DFT results

r2SCAN meta-GGA predicts that interstitial chlorine (Cl_{i}) in silicon carbodiimide nitride (Si2CN4) (No. 41) (remark: the spin is unsure; a lower state may be missing; this charge state isn't settled) has a Cl site-projected magnetic moment inside the PAW augmentation sphere, defect charge 0 of 0.48 μB.